Within r²SCAN, Zr2ZnP (zirconium zinc phosphide) (Amm2, #38) is found to have a λ_dip (reflectance) of 490 nm and a dip reflectance of 40 %.
Within r²SCAN, Mg2NiRhGe2 (magnesium nickel rhodium germanide) (Ibam, #72) is found to have a λ_dip (reflectance) of 420 nm and a dip reflectance of 35 %.